Computed values

tetragonal CsRbGeCl$_{4}$ (I4mm, #107); PET-MAD-S 1.6 (machine-learned potential); lowest ω$_{opt}$(Γ) (< 0 if imaginary): -108.6 cm-1
hexagonal W$_{2}$TiMoTe$_{8}$ (P$\bar{6}$m2, #187), uniaxial strain ∥ [11$\bar{2}$0]: +1.5%, transverse dimensions constant; r2SCAN+rVV10; lowest ω$_{opt}$(Γ) (< 0 if imaginary): 13.43 cm-1